Computed values

monoclinic ZrO2 (space group P21/c), Ga on Zr's site next to a vacancy of O, charge 0, spin 1/2, on the O site with 3 Zr at a mean 2.09 Å, about C1 symmetry, nucleus: Zr with 6 O at 2.04 to 2.26 Å, with the most spin
functional: PBEsol on HSE06 geometries
remark: hardly checked against measurements for such a metal; this charge is never the stable one; much of the isotropic part may be the PAW potential's error; the isotropic part is numerically unsure by about 3 MHz; the orbital term is left out, and may be large; the isotropic part lacks core polarization
isotropic ⁹¹Zr hyperfine coupling a: -73.8 MHz

quartz (silicon dioxide) (space group P3$_{2}$21), (N$_\text{O}$–Zr$_\text{Si}$) defect complex, charge +2, spin 1/2, about C1 symmetry, nucleus: Zr with 6 O at 1.87 to 2.89 Å and 1 N at 2.17 Å, part of the defect, 2.17 Å from the atom with the most spin
functional: r2SCAN on HSE06 geometries
remark: the isotropic part is numerically unsure by about 3 MHz; the isotropic part lacks core polarization; in a test radical the isotropic part was over 25% off the all-electron value
isotropic ⁹¹Zr hyperfine coupling a: 16.2 MHz

hafnium zirconate (space group Pc), (C$_\text{O}$–Sc$_\text{Hf}$) defect complex, polar orthorhombic phase, Hf and Zr in alternate (001) planes, charge 0, spin 1/2, on the O site with 2 Hf and 1 Zr at a mean 2.11 Å, about C1 symmetry, nucleus: Zr with 6 O at 2.04 to 2.34 Å and 1 C at 2.36 Å, 2.36 Å from the atom with the most spin
functional: DD-PBE0 on HSE06 geometries
remark: this charge is never the stable one; the isotropic part is numerically unsure by about 3 MHz; the isotropic part lacks core polarization
isotropic ⁹¹Zr hyperfine coupling a: -79.6 MHz

zirconium orthosilicate (space group I4$_{1}$/amd), (F$_\text{O}$–P$_\text{Si}$) defect complex, charge -1, spin 1/2, about C1 symmetry, nucleus: Zr with 1 F at 2.10 Å and 7 O at 2.17 to 2.33 Å, 3.47 Å from the atom with the most spin
functional: DD-PBE0 on HSE06 geometries
remark: hardly checked against measurements for such a metal; this charge is never the stable one; much of the isotropic part may be the PAW potential's error; the isotropic part is numerically unsure by about 3 MHz; the orbital term is left out, and may be large; the isotropic part lacks core polarization
isotropic ⁹¹Zr hyperfine coupling a: 43.4 MHz

HfO2 (space group Pca21), Ti on Hf's site next to Zr on Hf's site, charge -2, spin 1, about C1 symmetry, nucleus: Zr with 7 O at 2.03 to 2.35 Å, part of the defect, 3.67 Å from the atom with the most spin
functional: PBEsol on HSE06 geometries
remark: hardly checked against measurements for such a metal; the isotropic part is numerically unsure by about 3 MHz; the electron may be partly the host's own; the isotropic part lacks core polarization
isotropic ⁹¹Zr hyperfine coupling a: 3.71 MHz